Calculated properties

At the PET-MAD-S 1.6 (machine-learned potential) level, orthorhombic FrNa2Bi (space group Pmmn) (remark: without LO-TO splitting) shows a highest zone-center phonon frequency of 177 cm⁻¹.
According to PET-OMat-S (machine-learned potential), MnPt2Al (space group P4/mmm) (remark: not the ground state; without LO-TO splitting) has a highest zone-center phonon frequency of 334 cm⁻¹.
At the PET-OMat-S (machine-learned potential) level, cubic V2MoFe (space group Fm-3m) (remark: without LO-TO splitting) shows a highest zone-center phonon frequency of 260 cm⁻¹.
At the PET-OMat-S (machine-learned potential) level, Pd5Zn2Al (space group I4/mmm) (remark: without LO-TO splitting) shows a highest zone-center phonon frequency of 226 cm⁻¹.
According to DFT-PBEsol, tetragonal Hf5Mn4Ga (space group P4/mmm) (remark: without LO-TO splitting) has a highest zone-center phonon frequency of 218 cm⁻¹.
At the DFT-PBEsol level, tetragonal Ta5Rh4Pd (space group P4/mmm) (remark: without LO-TO splitting) shows a highest zone-center phonon frequency of 200 cm⁻¹.
According to PET-MAD-S 1.6 (machine-learned potential), TaW3Mo4 (space group Immm) (remark: without LO-TO splitting) has a highest zone-center phonon frequency of 217 cm⁻¹.
At the DFT-PBEsol level, tetragonal aluminium niobate (space group I4_1md) (remark: without LO-TO splitting) shows a highest zone-center phonon frequency of 847 cm⁻¹.
According to PBEsol+D3(BJ), rhombohedral As2SSe2 (space group R-3m) (remark: without LO-TO splitting) has a highest zone-center phonon frequency of 267 cm⁻¹.
According to DFT-PBEsol, CsCdAs (space group P4/nmm) (remark: without LO-TO splitting) has a highest zone-center phonon frequency of 168 cm⁻¹.
At the PET-OMat-S (machine-learned potential) level, tetragonal Co8Ga (space group I4/mmm) (remark: without LO-TO splitting) shows a highest zone-center phonon frequency of 263 cm⁻¹.
At the PET-OMAD-S (machine-learned potential) level, hexagonal Ba2SrAu6 (space group P6/mmm) (remark: without LO-TO splitting) shows a highest zone-center phonon frequency of 132 cm⁻¹.
At the DFT-PBEsol level, MgRuO4 (space group P2/c) (remark: without LO-TO splitting) shows a highest zone-center phonon frequency of 794 cm⁻¹.
At the MACE-MPA-0 (machine-learned potential) level, Ag2GaBO4 (space group I-4) (remark: without LO-TO splitting) shows a highest zone-center phonon frequency of 819 cm⁻¹.
According to rVV10, rhombohedral Nb2W2O11 (space group R-3m) (remark: without LO-TO splitting) has a highest zone-center phonon frequency of 1005 cm⁻¹.
At the DFT-PBEsol level, Pb2Ti3O8 (space group C2/m) (remark: without LO-TO splitting) shows a highest zone-center phonon frequency of 662 cm⁻¹.
According to DFT-PBEsol, TiNiSi (space group P-62m) (remark: without LO-TO splitting) has a highest zone-center phonon frequency of 439 cm⁻¹.
At the PET-OMAD-S (machine-learned potential) level, AgZnGa (space group I4mm) (remark: without LO-TO splitting) shows a highest zone-center phonon frequency of 189 cm⁻¹.
According to DFT-PBEsol, Zr3Fe2Ir (space group P4/mmm) (remark: without LO-TO splitting) has a highest zone-center phonon frequency of 243 cm⁻¹.
According to SevenNet-0 (machine-learned potential), orthorhombic Ta5Mo (space group Cmmm) (remark: without LO-TO splitting) has a highest zone-center phonon frequency of 139 cm⁻¹.
At the rVV10 level, triclinic InSb3S2Te4 (space group P1) (remark: without LO-TO splitting) shows a highest zone-center phonon frequency of 233 cm⁻¹.
According to Stillinger-Weber (force field), orthorhombic Cd4HgSSe4 (space group Imm2) (remark: without LO-TO splitting) has a highest zone-center phonon frequency of 352 cm⁻¹.
At the SevenNet-l3i5 (machine-learned potential) level, tetragonal Ca2AsH (space group P4/nmm) (remark: without LO-TO splitting) shows a highest zone-center phonon frequency of 1282 cm⁻¹.
At the MACE-MPA-0 (machine-learned potential) level, trigonal LiRhS2 (space group P-3m1) (remark: without LO-TO splitting) shows a highest zone-center phonon frequency of 301 cm⁻¹.
According to SevenNet-0+D3(BJ) (machine-learned potential), monoclinic ordered W0.4Mo0.6S2 (space group Cm) (remark: without LO-TO splitting) has a highest zone-center phonon frequency of 414 cm⁻¹.
At the PET-OMat-S (machine-learned potential) level, Rh4CoNi5 (space group C2/m) (remark: without LO-TO splitting) shows a highest zone-center phonon frequency of 253 cm⁻¹.
At the SevenNet-0 (machine-learned potential) level, cubic TiMnCoGe (space group F-43m) (remark: without LO-TO splitting) shows a highest zone-center phonon frequency of 210 cm⁻¹.
According to rVV10, MgSn2As2 (space group R-3m) (remark: without LO-TO splitting) has a highest zone-center phonon frequency of 189 cm⁻¹.
According to EAM (force field), tetragonal Pt4NiAg (space group P4/mmm) (remark: without LO-TO splitting) has a highest zone-center phonon frequency of 230 cm⁻¹.
At the SevenNet-0 (machine-learned potential) level, trigonal Ag5Cu (space group P-3m1) (remark: without LO-TO splitting) shows a highest zone-center phonon frequency of 187 cm⁻¹.
According to EAM (force field), monoclinic Ti2Fe3Pt4 (space group C2/m) (remark: without LO-TO splitting) has a highest zone-center phonon frequency of 277 cm⁻¹.
According to SevenNet-l3i5 (machine-learned potential), orthorhombic HfWTi2O8 (space group Cmmm) (remark: without LO-TO splitting) has a highest zone-center phonon frequency of 717 cm⁻¹.